Computed values

(10-10) 180° domain wall in wurtzite Ga0.750La0.250N, the zigzag inversion boundary IDB*, one random arrangement of 216 sites; r2SCAN+rVV10; a-axis length of the single-domain crystal 3.389 Å; single-domain lattice constant c 5.389 Å
SiH2(NHtBu)2 adsorbed on bare CoSi2(111), ending in a Si-Co-Si trilayer, coverage 0.91 per nm², intact; r2SCAN+rVV10 (remark: at best metastable, as a reacted form is lower in r2SCAN+rVV10); shortest bond from adsorbate N to surface Si 2.11 Å; largest change in Si-N bond length on adsorption 0.119 Å; largest change in C-N bond length on adsorption 0.077 Å; largest change in N-H bond length on adsorption 0.016 Å
Σ11(332)[1-10] symmetric tilt GB in fcc Al; PBEsol + Landauer transport (remark: the same calculation in r2SCAN missed its lab check); area-normalized resistance 0.310 fΩ m²; R̄ 31.2 %; area-normalised Landauer conductance, G/A 1.007 ×10¹⁵ S/m²
α-Al2O3 (space group R-3c), interstitial O, net spin 2 μB at charge +2 and 1 μB at charge +1; DD-r2SCAN (remark: the same atoms are lower as another defect; the spin is unsure); configuration coordinate displacement ΔQ for the +2/+1 transition 2.25 amu^½ Å; peak atomic displacement for the +2/+1 charge-state pair 0.22 Å
ruthenium thermal ALD on the Ru(10-15) surface by alternating RuO4 and NH3 pulses, doses: 10 Pa for 2 s then 100 Pa for 10 s, with 5 s purges; a mean-field microkinetic model on rev-vdW-DF2 (worse than guessing on published processes) (remark: this model missed its lab check; every site acts as a step edge in the model; self-limited growth; the precursor alone deposits more if its residues can form a compound); net Ru growth per cycle at 400 °C 3.9 atoms/nm²
IGZO (space group P2/m), lithium at the zinc position neighboring tungsten at the indium position (LiZn–WIn), with its cations ordered, in its lowest form at each charge; hybrid DFT (HSE06) (remark: it may have changed its form; not checked against measurements); formation energy at +2% (001) biaxial strain relative to the unstrained crystal, charge state +2, Fermi level at the valence band maximum 301 meV
Si-terminated fluorite CoSi2(111) / CsCl-type RhAl(110) junction, listed from the bottom up, strained by up to 2%, each crystal's close-packed rows turned from the last one's by 9°; RPBE (remark: the same calculation in r2SCAN missed its lab check; an idealized interface); work of adhesion (W_adh) between the lower CoSi2 slab and the upper RhAl slab 2.06 J/m²
ligand-exchange reaction SiCl(CH3)3(g) + SiH3N(CH3)2(g) → SiCl(CH3)2(N(CH3)2)(g) + SiH3CH3(g); CCSD(T)//ωB97X-D3(BJ) (remark: not checked against measurements); ΔHr(T = 298 K) -16.3 kJ mol⁻¹
an O vacancy near the interface of amorphous SiO2 on amorphous InGaZnO4 (model 2), 5.4 Å into the amorphous SiO2 from interface 1, total charge 0, reaction: Si-Si + H2 → Si-H + H-Si; hybrid DFT (HSE06) (remark: one path at one site in one model; may include a change elsewhere in the stack; not checked against measurements); initial-state energy, EIS, with the lone neutral site and H2 in the gas phase as the energy zero 0.39 eV; transition-state energy relative to the isolated neutral site and gas-phase H2 2.57 eV; final-state energy relative to the isolated neutral site and gas-phase H2 -0.07 eV
gas-phase reaction CFCl3 → CFCl2 + Cl; a collision-limit estimate on CCSD(T)//PBE0-D3(BJ) (remark: not checked against measurements); log10 of the upper-bound first-order rate constant (s⁻¹) in the high-pressure limit at 200 °C -16.2; log10 of the upper-bound first-order rate constant (s⁻¹) in the high-pressure limit at 300 °C -10.3; log10 of the upper-bound first-order rate constant (s⁻¹) in the high-pressure limit at 400 °C -6.2
clean Si0.5Ge0.5(001)-2×1, reaction SiH2Cl2(g) → SiHCl2* + H* (dissociative adsorption) at the two atoms of one dimer (bare Si and bare Si), 2.46 nm² cell; transition-state theory on rev-vdW-DF2//r2SCAN+rVV10 (remark: r2SCAN+rVV10 missed its lab check on barriers; one random arrangement of the alloy); log10 of the gas-surface reaction rate in s⁻¹ per free site at a reactant gas pressure of 1 Torr and 400 °C 1.6; log10 of the gas-surface reaction rate in s⁻¹ per free site at a reactant gas pressure of 1 Torr and 600 °C 1.6; log10 of the gas-surface reaction rate in s⁻¹ per free site at a reactant gas pressure of 1 Torr and 800 °C 1.6; log10 of the gas-surface reaction rate in s⁻¹ per free site at a reactant gas pressure of 1 Torr and 1000 °C 1.7; log10 k (s⁻¹) for barrier crossing from the adsorbed state, 400 °C 10.1; log10 k (s⁻¹) for barrier crossing from the adsorbed state, 600 °C 10.5
GaF2(NH2)(g) dissociating to GaF2(g) and NH2(g); B2GP-PLYP-D3(BJ)//ωB97X-D3(BJ) (remark: not checked against measurements); BDE at 0 K 3.72 eV
Al(CH3)2 adsorbed on the Cp-precovered, Al/Ni-terminated NiAl(110) surface (3.7 Cp/nm²), 1.64 nm² cell; rev-vdW-DF2 (remark: this method missed its lab check on clean surfaces; an adsorbed state may be short-lived; the clean surface's cell may differ in width); adsorption energy relative to that on the clean surface (positive = destabilized) 0.70 eV
W (space group Im-3m), free-standing 0.67 nm thick (110) film, 3 atomic layers, with 7 H atoms/nm² adsorbed in an ordered layer on the top face, 300 K, current along [001]; RPBE on rescaled r2SCAN geometries (remark: not checked against measurements); Sharvin conductance per unit width with EF shifted by -0.2 eV 10.8 G₀/nm; Sharvin conductance per unit width with EF shifted by -0.1 eV 9.48 G₀/nm; Sharvin conductance per unit width with EF shifted by +0.1 eV 9.45 G₀/nm; Sharvin conductance per unit width with EF shifted by +0.2 eV 10.3 G₀/nm
tetragonal (P42/nmc) ZrO2 with Ge on 6.25% of the cation sites, clamped to the polar phase's (111) plane at -1% biaxial strain, in its own lowest orientation, one quasi-random Zr30Ge2O64 cell; r2SCAN+rVV10 (remark: this method missed its lab check); energy relative to the polar orthorhombic Pca2_1 film -25.8 meV per formula unit
Heusler AgAuZn2, r2SCAN structure; LAK + Boltzmann transport with a constant mean free path (remark: the same calculation in r2SCAN missed its lab check); Hall carrier density at 295 K from the absolute value of the average Hall coefficient 11.8 ×10²² cm⁻³; μ_Hall/ℓ (T = 295 K, MFP ℓ in nm) 0.616 cm2/V·s